Computed values

We ran r2SCAN on the (11-1) surface of Tl2B2Se7 [#15] and found that its E_surf is 0.09 J/m^2.
We ran r2SCAN on the (11-21) surface of Nd5Ge3C [#193] and found that its E_surf is 0.98 J/m^2.
We ran r2SCAN on the (001) surface of α-Na2PtO3 and found that its E_surf is 1.14 J/m^2.
We ran r2SCAN on the (10-10) surface of CaPd5 [P6/mmm] and found that its E_surf is 1.38 J/m^2.
When the (01-2) surface of Na6ScNb3Si6O24 [#1] is calculated with r2SCAN (remark: may be polar), the E_surf is 1.14 J/m^2.
When the (013) surface of Ba2SrPd [Immm] is calculated with r2SCAN, the E_surf is 0.39 J/m^2.
When the (01-12) surface of ZnSiF6 [#148] is calculated with r2SCAN+rVV10, the E_surf is 0.56 J/m^2.
We ran r2SCAN on the (110) surface of strontium platinum titanium oxide Sr2PtTiO6 [#87] (remark: may be polar) and found that its E_surf is 1.39 J/m^2.
We ran r2SCAN on the (001) surface of SnSiS4 [#82] and found that its E_surf is 0.59 J/m^2.
When the (10-11) surface of Gd3Pt5 [P-62m] is calculated with r2SCAN+rVV10, the E_surf is 1.69 J/m^2.
When the (310) surface of cubic perovskite SrNbO3 [#221] is calculated with r2SCAN+rVV10, the E_surf is 1.59 J/m^2.
When the (010) surface of titanium molybdenum silicide Ti4Mo2Si5 [#72] is calculated with r2SCAN, the E_surf is 2.03 J/m^2.
When the (101) surface of BiOS [I4/mmm] is calculated with r2SCAN+rVV10, the E_surf is 0.61 J/m^2.
When the (010) surface of wurtzite-stannite Cu2ZnGeS4 [Pmn21] is calculated with r2SCAN, the E_surf is 0.28 J/m^2.
We ran r2SCAN on the (310) surface of Ti-V-W compound TiV4W [#12] and found that its E_surf is 2.65 J/m^2.
We ran r2SCAN on the (100) surface of Co3CdN [Pm-3m] and found that its E_surf is 1.54 J/m^2.
We ran r2SCAN on the (110) surface of bismuth platinum selenide BiPtSe [#198] and found that its E_surf is 0.61 J/m^2.
We ran r2SCAN on the (10-14) surface of GeAs4Te7 [#164] and found that its E_surf is 0.21 J/m^2.
When the (101) surface of AgAlSiSe4 [#82] is calculated with r2SCAN+rVV10, the E_surf is 0.59 J/m^2.
When the (001) surface of lithium copper nickel oxide Li5Cu2Ni3O10 [#2] is calculated with r2SCAN, the E_surf is 1.28 J/m^2.
We ran r2SCAN+rVV10 on the (110) surface of scandium molybdenum oxide Sc2MoO6 [#136] and found that its E_surf is 0.99 J/m^2.
When the (001) surface of Gd-Co-Ga compound Gd4Co3Ga16 [#123] is calculated with r2SCAN, the E_surf is 1.10 J/m^2.
When the (10-10) surface of TiS [P63/mmc] is calculated with PBEsol, the E_surf is 1.34 J/m^2.
We ran r2SCAN on the (110) surface of BaGa2SiS6 [P1] and found that its E_surf is 0.46 J/m^2.
When the (20-1) surface of CrHf15O32 [Cm] is calculated with r2SCAN, the E_surf is 1.34 J/m^2.
When the (301) surface of iron palladium antimonide FePdSb6 [#201] (no spin) is calculated with r2SCAN, the E_surf is 0.92 J/m^2.
When the (01-15) surface of potassium palladium silicide K6PdSi2 [#166] is calculated with r2SCAN, the E_surf is 0.25 J/m^2.
We ran r2SCAN on the (101) surface of γ-ZrH [#131] and found that its E_surf is 1.63 J/m^2.
We ran r2SCAN on the (0001) surface of scandium indium nitride Sc4InN3 [#194] and found that its E_surf is 1.73 J/m^2.
When the (11-20) surface of Fe-Co-Ga compound Fe2Co3Ga [#164] is calculated with r2SCAN, the E_surf is 2.43 J/m^2.
When the (10-11) surface of Zr-Ta-Ga compound Zr3Ta2Ga3 [#193] is calculated with r2SCAN, the E_surf is 2.30 J/m^2.
When the (213) surface of AgCuHgSnTe4 [#82] is calculated with r2SCAN, the E_surf is 0.33 J/m^2.